First-principles data

r2SCAN meta-GGA predicts that tetragonal barium niobium sulfide (Ba3Nb2S7) [I4/mmm, no. 139] has a transport spin polarization (negative if minority spins dominate) of 0.00 %, a lowest Drude plasma frequency in any crystal direction of 0.38 eV, a maximum plasma frequency over all directions of 3.60 eV, a ρ_0λ of 34.8 10⁻¹⁶ Ω m², a best-axis ρλ product of 23.3 10⁻¹⁶ Ω m² and a root mean square Fermi velocity of 6.03 10⁵ m/s.
r2SCAN meta-GGA gives tetragonal lithium titanium nitride (LiTi4N4) [I4/m, no. 87] a transport spin polarization (negative if minority spins dominate) of 0.00 %, a lowest Drude plasma frequency in any crystal direction of 3.58 eV, a maximum plasma frequency over all directions of 5.82 eV, a ρ_0λ of 12.5 10⁻¹⁶ Ω m², a best-axis ρλ product of 7.5 10⁻¹⁶ Ω m² and a ρλ figure of merit along the least favorable axis of 18.6 10⁻¹⁶ Ω m².
r2SCAN meta-GGA predicts that tetragonal Ta-Au compound TaAu3 [I4/mmm, no. 139] has a transport spin polarization (negative if minority spins dominate) of 0.00 %, a lowest Drude plasma frequency in any crystal direction of 4.32 eV, a maximum plasma frequency over all directions of 4.40 eV, a ρ_0λ of 15.9 10⁻¹⁶ Ω m², a best-axis ρλ product of 15.6 10⁻¹⁶ Ω m² and a ρλ figure of merit along the least favorable axis of 16.0 10⁻¹⁶ Ω m².
r2SCAN meta-GGA gives SrAuAs [P63/mmc] a transport spin polarization (negative if minority spins dominate) of 0.00 %, a lowest Drude plasma frequency in any crystal direction of 0.43 eV, a maximum plasma frequency over all directions of 1.50 eV, a ρ_0λ of 236.9 10⁻¹⁶ Ω m², a best-axis ρλ product of 169.8 10⁻¹⁶ Ω m² and a root mean square Fermi velocity of 6.94 10⁵ m/s.